Computed values

Crystal	Space group	Theory	Bulk modulus [GPa]
cubic Dy$_{3}$Au$_{8}$In$_{5}$	No. 221	DFT-PBE	80